First-principles data

According to PBE, a Pb-on-Ga substitution in rhombohedral Fe3GaO6 (space group R3) (1 in 4) has a total spin magnetic moment of the cell of 19 Bohr magnetons and a maximum site-projected spin moment of 3.782 Bohr magnetons.
According to HSE06@PBE, monoclinic Mo4S5Se3 (space group Cm) has a calculated maximum bandgap in the neighbourhood of the Fermi energy of 1.317 eV and a calculated HOMO-LUMO gap of 1.317 eV.
According to PBEsol, a bcc V(311) slab (5.0 Å film) (remark: doubtful: it includes the strain energy of another functional's geometry) has a surface energy γ of 3.21 J m-2. In experiments on V (bcc, Im-3m), the mean surface energy is 2.5 J/m².
According to LDA, B2 AlNi (space group Pm-3m) has a density of electronic states g(E) within roughly 0.2 eV on either side of the Fermi level of 0.418 states/eV per atom.
At the MACE-MPA-0+D3(BJ) (machine-learned potential) level, monoclinic GeO8Si2Sn (space group Pm) shows a Hill-averaged shear modulus GH of 144.8 GPa, an isotropic Young's modulus in the Voigt–Reuss–Hill (VRH) scheme of 361.7 GPa, a highest Γ-point phonon frequency of the simulation cell of 877.3 1/cm and a ΔH_mix relative to SnSiO4 (Pmn21) and GeSiO4 (Pmn21) of 15.48 meV/atom.
At the LDA level, a Hg-on-Ga substitution in cubic GaIrLi2 (space group F-43m) (1 in 8) shows a density of electronic states g(E) within roughly 0.4 eV on either side of the Fermi level of 0.288 states/eV per atom.
At the PBE level, the (311) surface of δ′-LiAl3 (space group Pm-3m) (12.1 Å film) shows a surface energy γ of 0.95 J m-2.
According to MACE-MPA-0 (machine-learned potential), hexagonal HfN2W (space group P-6) has a Hill-averaged shear modulus GH of 49.78 GPa, an isotropic Young's modulus in the Voigt–Reuss–Hill (VRH) scheme of 139.8 GPa, an elastic constant C11 of 293.7 GPa, an elastic constant C12 of 265.5 GPa, an elastic constant C13 of 147.5 GPa and an elastic constant C33 of 476.6 GPa.
At the PBE level, monoclinic BiNaO6Zr2 (space group C2/m) shows a transverse acoustic velocity vT in polycrystalline form of 2.497 km s⁻¹ and a Debye temperature from elastic constants of 318.8 K.
At the r2SCAN level, a tetragonal HfO4Sn(110) slab (space group I41md) (4.8 Å film) shows an electron affinity χ of 5.15 eV.
According to PBEsol, a (100) surface slab of C5NbTa4 (about 9 Å thick ({211} on the underlying cubic axes), with Ti for the outermost Ta) has a total magnetic moment per atom of 0.05 Bohr magnetons per atom.
At the MACE-MPA-0 (machine-learned potential) level, tetragonal GeO8Sn3 (space group P-4m2) shows an average volume per atom of 27.7 Å³ per atom.
At the PBE level, orthorhombic NbScSi4 (space group Amm2) shows a calculated electronic band gap of 0.00 eV.
At the PBEsol level, a neutral Se vacancy in rhombohedral SeTeY2 (space group R-3m) (28-atom cell) shows a density of electronic states g(E) within roughly 0.4 eV on either side of the Fermi level of 0.530 states/eV per atom.
According to PBEsol, a rhombohedral AlCu4(10-11) slab (space group R-3m) (9.0 Å film) has a mean NN distance of 2.461 angstrom, a slab thickness d between the centres of the outermost atoms of 7.906 angstrom and a shortest interatomic distance of 2.441 angstrom.
According to SCAN, a chalcopyrite AlCuS2(110) slab (9.4 Å film) has a calculated electronic band gap of 1.72 eV. Experimentally, bulk AlCuS2 (chalcopyrite, I-42d) has a band gap of 3.5 eV (298 K).
At the PBEsol level, the (11-20) surface of wurtzite MgO (space group P63mc) (6.6 Å film) shows an ionization potential (IP) of 5.64 eV. Experiment gives MgO (Fm-3m) an ionisation energy of 6.7 eV (MIES).
At the LDA level, a free-standing 2D crystal of orthorhombic AsGeSe (space group Pnna) (1 layer) shows an ionization potential (IP) of 5.86 eV.
At the r2SCAN level, an orthorhombic O4TiV(010) slab (space group Cmmm) (6.4 Å film) shows an electron affinity χ of 5.02 eV.
At the PBEsol level, a trigonal CSi2(10-10) slab (space group P-3m1) (11.1 Å film) shows a density of electronic states g(E) within roughly 0.2 eV on either side of the Fermi level of 0.218 states/eV per atom.
According to PBEsol, a (001) surface slab of Bi2GaIn (about 15 Å thick, with As for the outermost Bi) has a calculated electronic band gap of 0.00 eV.
According to PBE, the (010) surface of WGeSi (space group Cmmm) (16.2 Å film) has a density of electronic states g(E) within roughly 0.2 eV on either side of the Fermi level of 0.402 states/eV per atom.
According to optB88-vdW, a monoclinic Al2Ni(010) slab (space group P21/m) (5.6 Å film) (remark: doubtful: it includes the strain energy of another functional's geometry) has a surface energy γ of 1.24 J m-2.
According to PBEsol, neutral Si on the Pd site in orthorhombic NiPdSi2 (space group Pmn21) (32-atom cell, from the pure elements) has a defect formation enthalpy ΔHf of 2.65 eV.
According to r²SCAN+rVV10, the (100) surface of MoRuAl4 (space group Cmmm) (9.1 Å film) (remark: doubtful: it includes the strain energy of another functional's geometry) has a surface energy γ of 1.89 J m-2.
At the PBE+D3(BJ) level, cubic Al3BN4 (space group P-43m) shows a ΔH_mix relative to BN (F-43m) and AlN (F-43m) of 213.2 meV/atom.
According to r2SCAN, an Au-on-Cu substitution (next to 2 Al, 6 Cu and 4 Ni) in monoclinic AlCu2Ni (space group P2/m) (under +3.6% of biaxial strain in the (010) plane (on the ordered crystal's own axes), 25% Au) has a density of electronic states g(E) within roughly 0.4 eV on either side of the Fermi level of 0.439 states/eV per atom.
According to PBEsol, the (110) surface of AgInS2 (space group Pna21) (10.6 Å film) has a surface energy γ of 0.51 J m-2.
At the PBE0@PBE level, a neutral B vacancy in cristobalite-type BPO4 (space group I-4) (48-atom cell) shows a calculated maximum bandgap in the neighbourhood of the Fermi energy of 6.545 eV, a calculated HOMO-LUMO gap of 2.723 eV, a total spin magnetic moment of the cell of 3 Bohr magnetons and a maximum site-projected spin moment of 0.354 Bohr magnetons.
At the r²SCAN+SOC level, orthorhombic MoW5 (space group Cmmm) shows a density of electronic states g(E) within roughly 0.2 eV on either side of the Fermi level of 0.392 states/eV per atom.
At the r2SCAN level, a trigonal C3Ta2Ti(10-10) slab (space group P-3m1) (10.8 Å film) shows a WF of 4.34 eV.
According to PBE, rhombohedral Mo3W (space group R-3m) has a density of electronic states g(E) within roughly 0.2 eV on either side of the Fermi level of 0.589 states/eV per atom and a mean Fermi speed of 7.345 10⁵ m/s.